## ZrTe3 (P21/m)
optB88-vdW results
calculated density: 6.56 g/cm^3
energy relative to the most stable decomposition products: -17 meV/atom
total DOS at the Fermi energy: 0.33 per eV per atom
lab value: density 6970 kg/m³

## MnGe3S8F48 (C2/m, No. 12)
r2SCAN+rVV10 results
average volume per atom: 14 Å^3/atom

## Ba3Te4O11 (P-1, No. 2)
HSE06 results
calculated Eg: 4.5 eV

## KTlGeTe5 (I4/mcm)
r²SCAN results
net magnetic moment μ: 0.0 μ_B/atom

## Ca3Fe3N5 (P-1, No. 2)
r²SCAN results
calculated Eg: 0.8 eV

## Sr2Rh2Sb (110) surface (C2/c, No. 15)
r2SCAN+rVV10 results
electron work function: 2.5 eV

## fluorite-type PtGa2
r2SCAN+rVV10 results
modulus of elasticity in shear: 24 GPa
modulus of elasticity: 68 GPa

## HgTeO3 (P-1, No. 2)
r²SCAN results
remark: the crystal is unstable
O2 release energy: 1.48 eV per molecule